Simulation summary

HISS gives an ordered Mg0.2Zn0.8Se0.8Te0.2(010) slab (Cm) (film 4.1 angstroms in thickness) a calculated E_gap of 3.84 eV.